First-principles data

Pnma GdScO<sub>3</sub> (110)/Pmc2<sub>1</sub> AlInN<sub>2</sub> (010) [wurtzite (10-10)] interface / r2SCAN+rVV10 with HSE06 band edges (remark: 4f levels left out) / valence band lineup (GdScO<sub>3</sub> measured from AlInN<sub>2</sub>) -1.72 eV / conduction band lineup (GdScO<sub>3</sub> measured from AlInN<sub>2</sub>) 2.05 eV
I-42d ZnSnAs<sub>2</sub> (100)/F-43m InAs (100) interface, lattice match 3 / r2SCAN+rVV10 with dielectric-dependent hybrid r2SCAN band edges (remark: not checked against measurements) / valence band lineup (ZnSnAs<sub>2</sub> measured from InAs) 0.17 eV / conduction band lineup (ZnSnAs<sub>2</sub> measured from InAs) 0.51 eV
P4mm BaTiO<sub>3</sub> (110)/Pnma P<sub>2</sub>O<sub>5</sub> (100) interface / r2SCAN+rVV10 with HSE06 band edges / valence band lineup (BaTiO<sub>3</sub> measured from P<sub>2</sub>O<sub>5</sub>) 1.89 eV / conduction band lineup (BaTiO<sub>3</sub> measured from P<sub>2</sub>O<sub>5</sub>) -2.43 eV
P-3m1 Er2O2Se(0001) on Fddd Sc2Se3(001) / r2SCAN+rVV10 with HSE06 band edges (remark: 4f levels left out) / valence band lineup (Er<sub>2</sub>O<sub>2</sub>Se measured from Sc<sub>2</sub>Se<sub>3</sub>) -0.28 eV / conduction band lineup (Er<sub>2</sub>O<sub>2</sub>Se measured from Sc<sub>2</sub>Se<sub>3</sub>) 1.45 eV
Pm-3m TlCl (110)/Fm-3m MgO (100) interface / r2SCAN+rVV10 with HSE06 band edges / valence band lineup (TlCl measured from MgO) 0.37 eV / conduction band lineup (TlCl measured from MgO) -4.06 eV
P21/c NdPO4(001) on P63/mmc SrIn2P2(0001) / r2SCAN+rVV10 with HSE06 band edges (remark: 4f levels left out) / valence band lineup (NdPO<sub>4</sub> measured from SrIn<sub>2</sub>P<sub>2</sub>) -4.59 eV / conduction band lineup (NdPO<sub>4</sub> measured from SrIn<sub>2</sub>P<sub>2</sub>) 1.93 eV
P-4m2 InGaP<sub>2</sub> (001) [zincblende (100)]/F-43m ZnSe (100) interface, lattice match 2 / r2SCAN+rVV10 with HSE06 band edges (remark: not checked against measurements) / valence band lineup (InGaP<sub>2</sub> measured from ZnSe) 0.14 eV / conduction band lineup (InGaP<sub>2</sub> measured from ZnSe) -0.42 eV
P-43m Cu<sub>3</sub>TaS<sub>4</sub> (100)/Cmc2<sub>1</sub> SrBi<sub>2</sub>Ta<sub>2</sub>O<sub>9</sub> (100) interface / r2SCAN+rVV10 with HSE06 band edges / valence band lineup (Cu<sub>3</sub>TaS<sub>4</sub> measured from SrBi<sub>2</sub>Ta<sub>2</sub>O<sub>9</sub>) 1.53 eV / conduction band lineup (Cu<sub>3</sub>TaS<sub>4</sub> measured from SrBi<sub>2</sub>Ta<sub>2</sub>O<sub>9</sub>) 0.64 eV
Pnma LaBO<sub>3</sub> (011)/Pna2<sub>1</sub> BeSiN<sub>2</sub> (100) interface / r2SCAN+rVV10 with HSE06 band edges / valence band lineup (LaBO<sub>3</sub> measured from BeSiN<sub>2</sub>) -1.41 eV / conduction band lineup (LaBO<sub>3</sub> measured from BeSiN<sub>2</sub>) -1.18 eV
F-43m YNiSb (110)/I4mm BaSrTi<sub>2</sub>O<sub>6</sub> (100) [perovskite (110)] interface / r2SCAN+rVV10 with HSE06 band edges / valence band lineup (YNiSb measured from BaSrTi<sub>2</sub>O<sub>6</sub>) 3.10 eV / conduction band lineup (YNiSb measured from BaSrTi<sub>2</sub>O<sub>6</sub>) 0.19 eV
I-42m Cu<sub>2</sub>ZnGeSe<sub>4</sub> (001)/F-43m BN (100) interface / r2SCAN+rVV10 with HSE06 band edges / valence band lineup (Cu<sub>2</sub>ZnGeSe<sub>4</sub> measured from BN) 0.96 eV / conduction band lineup (Cu<sub>2</sub>ZnGeSe<sub>4</sub> measured from BN) -4.03 eV
F-43m CuBr (110)/Fd-3m Ge (110) interface / r2SCAN+rVV10 (remark: not checked against measurements) / valence band lineup (CuBr measured from Ge) -0.34 eV / conduction band lineup (CuBr measured from Ge) 0.16 eV; vs experimental value: the interface of Ge with CuBr: valence band offset = 0.7 eV (Ge's edge is the higher, photoemission), conduction band offset = 1.6 eV (CuBr's edge is the higher, photoemission)